Computed values

Calculations on monoclinic CsNa₇S₂₀ in #14 with DFT-r2SCAN yield a calculated derivative of the energy gap with respect to ln V of 0.48 eV, a dE_g/dP of -27.8 meV per GPa and a calculated derivative of the smallest direct bandgap with respect to ln V of 0.34 eV.